* α-quartz SiO<sub>2</sub>(0001) at a coverage of 9.7 F nm⁻², etch step (*O)SiF3 + H(g) → *O• + SiHF3(g) (H• breaking the last Si-O back bond, from the Si side; once the site has reacted with 1 HF), cell area 1.44 nm²: r2SCAN+rVV10 ZPE correction to E<sub>a</sub> (adsorbed state → TS) 0.10 eV, ZPE correction to the transition-state energy relative to the separated reactants 0.13 eV, zero-point energy correction to the adsorption energy prior to reaction 0.03 eV, ΔE<sub>ZPE</sub> (separated reactants → separated products) 0.14 eV
* m-zirconia, osmium atom occupying a zirconium lattice site, charge +1, spin 3/2, about C1 symmetry, nucleus: Zr with 7 O at 2.04 to 2.25 Å, 3.22 Å from the atom with the most spin: DD-PBE0 on HSE06 geometries (remark: not checked against measurements; the sign means little, as η is near 1) C<sub>Q</sub>(⁹¹Zr) -18.2 MHz
* 4H-SiC [P63mc], Se on C's site, 4H polytype, charge +1, spin 1/2, on the hexagonal site of C, about Cs symmetry, nucleus: C with 4 Si at 1.84 to 1.89 Å, 1.84 Å from the atom with the most spin, mean of 2 alike: DD-PBE0 on HSE06 geometries ¹³C isotropic hyperfine parameter a<sub>iso</sub> 19.2 MHz, ¹³C anisotropic hyperfine parameter b (A∥ = a + 2b) 1.74 MHz, Voronoi spin population of the atom 0.025 electrons
* bare Pd(111) surface, ordered monolayer of the amine C4H11N (R-NH2 → RNH2*, R = butyl), molecular coverage 3.81 nm⁻², 1 per periodic cell: BEEF-vdW on rev-vdW-DF2 geometries (remark: not checked against measurements; r2SCAN+rVV10's magnetism here may be an artefact) per-molecule reaction energy ΔE<sub>r</sub> (from the uncoated surface and gaseous reactant, ΔE<sub>r</sub> < 0 favorable) -0.71 eV, work function of the bare surface 5.47 eV
* Cu [Fm-3m], Rh-F pair (Rh on Cu's site and F on Cu's site), 108-site supercell: r²SCAN (remark: this method missed its lab check on indium's pairs in Cu and Ag) E<sub>bind</sub> for the most energetically favourable geometry found (positive if bound) 0.021 eV
* initially clean Ru(0001) with 4.0 Cl atoms added per nm², recoil ejection of RuCl from the surface, kick along the outward normal to the group fragment of 1 Ru and 1 Cl as a whole with ligands that it shared with its neighbours, which has 9 Ru-Ru and 2 Cl-Ru bonds to the surface and whose Ru lies 1.95 Å below the highest atom, 0.76 nm² cell at 0 K, one trajectory after a recoil of 9.425 eV: r2SCAN molecular dynamics magnetic moment within the fragment of 1 Ru and 1 Cl's atomic spheres (at 15.32 fs) 0.00 μB, magnetic moment within the fragment of 1 Ru and 1 Cl's atomic spheres (at 31.47 fs) 2.20 μB, magnetic moment within the fragment of 1 Ru and 1 Cl's atomic spheres (at 48.91 fs) 2.70 μB, magnetic moment within the fragment of 1 Ru and 1 Cl's atomic spheres (at 69.03 fs) 2.94 μB, magnetic moment within the fragment of 1 Ru and 1 Cl's atomic spheres (at 88.5 fs) 3.15 μB, magnetic moment within the fragment of 1 Ru and 1 Cl's atomic spheres (at 119.14 fs) 3.28 μB
* stibnite Sb2S3 [Pnma], Au on Sb's site, on the 4c site with 6 S neighbours at a mean 2.84 Å, in the growth that favours it most, with chemical potentials relative to the elements of -0.18 eV for Au and -0.8 eV for Sb: r2SCAN+rVV10 with HSE06 band edges (remark: not checked against measurements) defect formation energy ΔH<sub>D</sub>,q (q = +2, E<sub>F</sub> = E<sub>V</sub>) 0.29 eV, defect formation energy ΔH<sub>D</sub>,q (q = +1, E<sub>F</sub> = E<sub>V</sub>) 1.02 eV, defect formation energy ΔH<sub>D</sub>,q (q = 0, E<sub>F</sub> = E<sub>V</sub>) 0.81 eV, defect formation energy ΔH<sub>D</sub>,q (q = -1, E<sub>F</sub> = E<sub>V</sub>) 1.66 eV, defect formation energy ΔH<sub>D</sub>,q (q = -2, E<sub>F</sub> = E<sub>V</sub>) 2.49 eV, formation energy (E<sub>F</sub> = E<sub>g</sub>/2) 0.67 eV
* 1L-MoS<sub>2</sub>, etch step O3(g) → O (on 1 S) + O2 (near the surface, with no covalent bond to it) (O3 breaking its O-O bond), 1.40 nm² supercell: HSE06-D3(BJ)//r2SCAN+rVV10 (remark: not checked against measurements; its electronic state is in doubt) adsorption energy before reaction (negative if bound) -0.17 eV, reaction energy relative to the separated reactants -2.50 eV
* ZrO<sub>2</sub>:Lu (Pca2₁, 6.25% cation-site substitution, 1.56% of O sites vacant for charge balance), ε = -2% (biaxial), (001) film, Zr<sub>30</sub>Lu<sub>2</sub>O<sub>63</sub> SQS supercell, uniform P reversal along the tetragonal-mediated path: PBEsol (remark: not checked against measurements) switching barrier E<sub>b</sub> 29.4 meV per formula unit, ΔE(reversed − initial), same dopant site occupancy 9.8 meV per formula unit, P<sub>sp</sub> (half the switching charge along c) 55.1 μC/cm²
* GaN:Ca,Sn (8.33 and 8.33 cat%, respectively), layered hexagonal structure with the layers fixed flat, fully relaxed, single Ga<sub>40</sub>Ca<sub>4</sub>Sn<sub>4</sub>N<sub>48</sub> SQS: LDA (remark: not checked against measurements) cell parameter a 3.373 Å, c-axis length 4.639 Å
* a single Mg adatom on Mo(211): r2SCAN+rVV10 (remark: the program warned about an electronic state; the slab's magnetism may be an artefact) closest Mo separation at the diffusion saddle point (lowest-barrier hop) 2.83 Å, transition-state height above the clean surface's topmost atom, for the lowest-barrier hop 1.63 Å, QTAIM (Bader) charge at the saddle point of the lowest-barrier hop 1.13 e, adatom spin moment magnitude (Hirshfeld) at the lowest-barrier hopping saddle point 0.04 μB
* bond-cleaving attack of HF, accompanied by HCl, on the Si–N bond of the Si3N4 cluster model Si(OH)3-NHSi(OH)3 in water, associative reaction path, 1 M etchant as a preformed complex, 3 added explicit waters: r2SCAN-D4/SMD//B3LYP-D4 (remark: this method missed its lab check; ωB97M-V's Si-N barriers are far below those from measured etch rates) Gibbs free energy of activation ΔG‡ at 25 °C for the greatest climb from the reactants or any previously reached minimum 10.0 kJ/mol, log₁₀(k<sub>TST</sub>/s⁻¹) per bond (25 °C, [preassociated etchant] = 1 M) 11.0
* OH-terminated α-Al<sub>2</sub>O<sub>3</sub>(0001) with 15.3 bridging OH nm⁻², band of the O-H stretch of hydrogen-bonded OH bonded to two Al (the lower in wavenumber of 2 such; one mode per cell) at the reacting site before the step O-SiMe3* + AlMe3 → O-AlMe2* + SiMe4 (earlier: SiMe3(NMe2) binds at O-H and loses NMe2 as HNMe2), 1.4 nm² surface cell: rev-vdW-DF2 (remark: such values missed their lab check in r2SCAN+rVV10) band position (harmonic approximation) 3441 cm⁻¹
* N on O's site with added H near the interface of amorphous SiO2 on amorphous InGaZnO4, 1.3 Å into the amorphous InGaZnO4 from interface 1: TASK (remark: one site in one model; a metastable level in HSE06; the glass itself may hold the carrier; the passivant doesn't stay bonded at the defect; includes a wider rearrangement of the stack; an unsure charge correction; the same calculation in HSE06 missed its lab check) (+6/+5) charge transition level above the a-InGaZnO<sub>4</sub> VBM 1.70 eV, (+4/+3) charge transition level above the a-InGaZnO<sub>4</sub> VBM 2.17 eV
* gas-phase ligand-exchange reaction TaH<sub>2</sub>(CH<sub>3</sub>O)<sub>3</sub> + BH<sub>3</sub> → TaH<sub>3</sub>(CH<sub>3</sub>O)<sub>2</sub> + BH<sub>2</sub>OCH<sub>3</sub>: ωB97X-D3(BJ) Ta-H distance (new bond, first product) 1.77 Å, Mayer bond index for the Ta-H bond formed in the first product 0.97, Hirshfeld charge of Ta in the first product 0.59 e, distance between the newly bonded B and O atoms in the second product 1.34 Å, Mayer bond index for the B-O bond formed in the second product 1.38, Hirshfeld atomic charge of B in the second reaction product 0.19 e
* zinc-blende GaP [F-43m], N on P's site next to interstitial H, charge +1, C3v symmetry, atom: the defect's H, with 1 N as neighbours: r²SCAN on-site force constant along the stiffest axis (all other atoms fixed) 38.5 eV/Å², second-largest eigenvalue of the single-atom Hessian (all other atoms frozen) 2.50 eV/Å², self-force constant along the softest principal axis with the rest of the lattice frozen 2.50 eV/Å², ΔZPE (H − D, harmonic approximation) 86 meV